Within PET-OMat-S (machine-learned potential), Cd2Hg2SSeTe2 [Pmm2] is found to have a lowest zone-centre optic mode frequency (negative when imaginary) of 20.20 1/cm. demicheleite-(Br) (BiBrS) (+3.6% [010] uniaxial strain, lateral dimensions fixed) was studied in r²SCAN+D3(BJ), where its average nearest-neighbor distance ⟨dNN⟩ equals 2.740 angstrom, its smallest first-neighbour distance of sulfur equals 2.591 angstrom and its distance from sulfur to the furthest atom in its first coordination sphere equals 2.757 angstrom. Within WC, MgCu2-type Zn2Zr (at p = 4 GPa) is found to have a density of states N(E) averaged over approximately EF ± 0.2 eV of 1.261 states/eV per atom. LuO3Sc [R-3] was studied in r²SCAN, where its crystal density equals 6.946 g/cm³ and its average nearest-neighbor distance ⟨dNN⟩ equals 2.109 angstrom. Within GFN1-xTB (tight binding), ordered Ge0.25Si0.75C [P3m1] (+1.5% [0001] uniaxial strain, lateral dimensions fixed) is found to have a mh* (harmonic average over directions) of 0.922 m₀, an energy relative to the unstrained structure of 3.387 meV/atom and a uniaxial stress (+ tensile, − compressive) of 6.174 GPa. Within HSE06@PBE, an isolated sheet of Ga3SSe2 (biaxial strain ε∥ = -1.5%) is found to have a CBM depth below vacuum of 3.39 eV. vacancy-ordered double perovskite Cl6Cs2W was studied in LAK, where its density of states N(E) averaged over approximately EF ± 0.2 eV equals 1.349 states/eV per atom. Within GGA-PBE, an isolated sheet of ordered CdS0.5Se0.5 (remark: doubtful) is found to have an ionization energy of 4.84 eV. GaMgN4ScSn [Pm] was studied in GGA-PBE, where its mh* (harmonic average over directions) equals 0.715 m₀. Within GGA-PBE, CCo2FeSn [P4/mmm] (+3.38% [001]/[110] shear strain) is found to have an average nearest-neighbor distance ⟨dNN⟩ of 2.082 angstrom, a smallest first-neighbour distance of cobalt of 1.922 angstrom and a distance from cobalt to the furthest atom in its first coordination sphere of 1.922 angstrom. Within GGA-PBEsol, tetragonal F6KSb [P42/mcm] (at p = 2.5 GPa) is found to have a calculated lowest direct bandgap of 5.095 eV. Al8Co3Pt5 [Pmmm] was studied in GGA-PBEsol, where its calculated bandgap equals 0.00 eV.